La8O4Se3S5 in P1 by DFT (PBE) (remark: doubtful: it includes the strain energy of another functional's geometry) => energy of mixing from La2OSe2 and La2OS2 in the P21/c structure 9.370 meV/atom